DFT results

Q: What does r2SCAN give for tetragonal YPO4?
A: The net magnetic moment μ is 0.00 μB/atom.

Q: What does r²SCAN+rVV10 give for the (0001) face of CdBr2 (cadmium bromide) (R-3m, rhombohedral)?
A: The χ (semilocal DFT) is 4.05 eV and the semi-local DFT ionization potential (IP) is 7.52 eV.

Task: estimate the r²SCAN+rVV10 result for Ac4Rh3P (actinium rhodium phosphide) (Pm-3m, cubic).
Answer: atomic volume 27.9 Å3/atom

Task: estimate the r2SCAN result for Pb2LaF7 (lead lanthanum fluoride) (Cm, monoclinic).
Answer: E_f -3.32 eV/atom

Q: What does r2SCAN give for Sc3Mn3SiAs2 (P-62m, hexagonal)?
A: The atomic volume is 16.4 Å3/atom.

Q: What does r2SCAN give for intermetallic LiBaPt (P4/nmm, tetragonal)?
A: The net magnetic moment μ is 0.00 μB/atom.

Task: estimate the PBE result for a surface of H–Si–NH–Si(O)(O)–SH dimers.
Answer: destabilization energy from strain and crowding 0.54 eV per dimer and ionization energy (IE) 4.37 eV

Task: estimate the r2SCAN result for KCaH3 (potassium calcium hydride) (Pnma, orthorhombic).
Answer: E_f -0.49 eV/atom

Task: estimate the PET-MAD result for the (001) face of ThFe2Si2 (thorium iron silicide) (I4/mmm, tetragonal).
Answer: MLIP transition-state energy for NH3 dissociation on MLIP-relaxed structures -0.24 eV, adsorption energy of intact NH3 from a machine-learned potential, with geometries optimized by the same potential -1.10 eV and E_ads(dissociated NH3, adjacent fragments, MLIP//MLIP) -1.56 eV

Q: What does r2SCAN give for NiRuP (nickel ruthenium phosphide) (P-62m, hexagonal)?
A: The E_f is -0.43 eV/atom.

Task: estimate the r2SCAN result for LiTiO(PO4) (Pnma, orthorhombic).
Answer: E_f -2.84 eV/atom

Task: estimate the r2SCAN result for cubic Laves phase UAl2.
Answer: net magnetic moment μ 0.00 μB/atom

Q: What does r2SCAN give for Mg3O2(OH)2 (R-3m, rhombohedral)?
A: The calculated minimum vertical gap between the valence and conduction bands is 5.04 eV.

Q: What does r²SCAN+rVV10, with faces that PET-OMat relaxed and DFT didn't give for B2 ZrZn?
A: The nanoparticle formation energy at a size of 5 nm, from slabs relaxed only with a machine-learned interatomic potential is -0.108 eV/atom.

Task: estimate the HSE06 defect levels and relaxation energies in a Poisson and trap-rate device model result for vacancy (CN = 4 site) with a neighboring Si atom in HfO2 (thickness 3.5 nm, 3.2 nm SiO2 underlayer).
Answer: memory window 4.47 V, log10 retention time (s) 7.83 and base-10 logarithm of the erase time t_erase in s -0.303

Task: estimate the r2SCAN result for the (110) face of AcPdGaSi2 (actinium palladium gallium silicide) (I4mm, tetragonal).
Answer: E_surf 1.04 J/m²